{"compound": "F5OPb2", "space_group": "C2/m", "method": "LDA", "lowest optical phonon at the zone centre (negative if imaginary) [cm⁻¹]": -57.14}
{"compound": "MoSSe", "space_group": "P-3m1", "system": "biaxial ε∥ = -4.5%, (0001) plane", "method": "GFN1-xTB (tight binding)", "remark": "doubtful: it relaxed to a cell whose proportions differ from the given one's by over 8%", "energy relative to the unstrained cell [meV/atom]": 44.04, "mean in-plane stress, positive in tension [GPa]": -8.818}
{"compound": "CGeHfSi", "space_group": "P3m1", "method": "PET-OMAD-S (machine-learned potential)", "shear modulus (Hill average) [GPa]": 46.04, "Young's modulus (Hill average) [GPa]": 120.8, "elastic constant C11 [GPa]": 198.4, "elastic constant C12 [GPa]": 125.7, "elastic constant C13 [GPa]": 44.22, "elastic constant C33 [GPa]": 164.2}
{"compound": "Ge5SiN8", "space_group": "I-4", "system": "+6.75% shear strain between [100] and [001]", "method": "PBE", "lowest optical phonon at the zone centre (negative if imaginary) [cm⁻¹]": 149.6, "mean electronic relative permittivity": 5.757, "long-wavelength refractive index (mean over directions)": 2.400}
{"compound": "Al4C5HfZr", "space_group": "R3m", "system": "biaxial ε∥ = +0.75%, (0001) plane", "method": "r²SCAN", "strain normal to the (0001) plane [%]": -0.291}
{"compound": "Mg2STe", "space_group": "P-4m2", "method": "AM05", "calculated smallest direct gap [eV]": 1.995}
{"compound": "CsLuO8S2", "space_group": "C2/m", "system": "biaxial ε∥ = +0.5%, (100) plane", "method": "r²SCAN", "remark": "doubtful", "hole mass (harmonic mean over directions) [m_e]": 3.663}
{"compound": "SSc4Se3", "space_group": "Pm-3m", "method": "PBE", "bulk modulus [GPa]": 86}
{"compound": "C", "space_group": "R-3m", "system": "-3% biaxial strain in the (0001) plane", "method": "rev-vdW-DF2", "remark": "without LO-TO splitting", "highest zone-center phonon frequency [cm-1]": 1745, "experiment": "unstrained C (diamond, Fd-3m): highest zone-centre phonon = 1332 cm⁻¹ (single crystal, Raman)"}
{"compound": "BaHfO6PbZr", "space_group": "Pmmm", "method": "PBE0@PBE", "calculated smallest direct gap [eV]": 6.168}
{"compound": "Mn2MgF6", "space_group": "P-3m1", "method": "PBE", "remark": "not the ground state", "formation energy [eV/atom]": -2.7}
{"compound": "SrCaSn2O6", "space_group": "Fm-3m", "method": "SCAN", "calculated smallest direct gap [eV]": 2.297}